r²SCAN predicts that the (11-20) surface of LiBaP (P-6m2) (17.5 Å film) has a nearest-neighbor distance averaged over all atoms of 2.722 Å, a film thickness (nucleus to nucleus) of 15.69 Å and a shortest nearest-neighbor distance of 2.354 Å. r²SCAN predicts that NbNi₂Si₂ (I4/mmm, tetragonal) has a lattice parameter a of 3.587 Å and a cell length c of 9.919 Å. r²SCAN predicts that a (112̄0)-oriented surface of InAl₄As₄Sb (R3m, rhombohedral) (8.3 Å slab) has an E_vac − E_VBM of 5.37 eV. SevenNet-0 (machine-learned potential) predicts that the Mg_Co defect in MnCoGe (P6₃/mmc, hexagonal) (on 1 of 12 sublattice sites) has a substitutional energy of 0.86 eV. HSE predicts that Hg substituting for Al in Rh3Al (I4/mmm) (1 in 8) has a density of states within about 0.4 eV of the Fermi energy of 0.456 states/eV per atom. SCAN+rVV10 predicts that Hf₃Pd₄Ge₂Si₂ (C2/m, monoclinic) has a density of states within about 0.4 eV of the Fermi energy of 0.298 states/eV per atom. In the lab, AlAs (F-43m) shows an electron affinity of 3.5 eV (300 K). SCAN gives the (110) surface of zinc-blende AlAs (F-43m) (12.1 Å film) a CBM depth below vacuum of 4.26 eV. GGA-PBEsol predicts that a (101̄0)-oriented surface of CaPtGe (P6̄2m, hexagonal) (6.1 Å slab) has a vacuum work function of 2.62 eV. r²SCAN predicts that a neutral Te vacancy in NaAuPbTe2 (P-1) (30-atom cell) has a calculated largest energy gap near the Fermi level of 1.057 eV and a calculated energy gap between occupied and unoccupied states of 1.057 eV. PET-OMAD-S (machine-learned potential) gives Al₄HfZr₂C₆ (R3̄m, rhombohedral) a polycrystalline shear modulus in the Voigt-Reuss-Hill approximation of 129.0 GPa, a modulus of elasticity (Hill average) of 316.3 GPa, an elastic tensor component C11 of 373.1 GPa, an elastic tensor component C12 of 128.0 GPa, an elastic tensor component C13 of 93.66 GPa and an elastic tensor component C33 of 358.8 GPa. r2SCAN+rVV10 predicts that the v_Fe× defect in MoFeIr₆ (P4/mmm, tetragonal) (calculated in a cell of 32 atoms) (remark: not the ground state) has a density of states within about 0.4 eV of the Fermi energy of 0.745 states/eV per atom, a spin polarisation in the vicinity of the Fermi level of 14.01 %, a total spin moment per cell of 10.93 μB and a largest local spin magnetic moment μ_spin of 3.329 μB. HSE predicts that the K_Cs defect in Cs₂PtF₄Cl₂ (I4/mmm, tetragonal) (on 1 of 8 sublattice sites) has a calculated largest energy gap near the Fermi level of 3.511 eV and a calculated energy gap between occupied and unoccupied states of 3.511 eV. HSE12s predicts that HfNiGe (Pnma, orthorhombic) has a density of states within about 0.4 eV of the Fermi energy of 0.200 states/eV per atom. GGA-PBEsol predicts that In substituting for Al (site 1 of 4) in AgAl7 (R-3m) (1 in 28) has a density of states within about 0.4 eV of the Fermi energy of 0.364 states/eV per atom. DFT-LDA gives a neutral Ti-on-Mn antisite in TiMo2Mn (F-43m) (32-atom cell) a density of states within about 0.4 eV of the Fermi energy of 0.765 states/eV per atom. HSE predicts that the Va_Se× defect in Ag₃VSe₄ (P4̄3m, cubic) (calculated in a cell of 32 atoms) has a calculated largest energy gap near the Fermi level of 1.580 eV and a calculated energy gap between occupied and unoccupied states of 1.580 eV.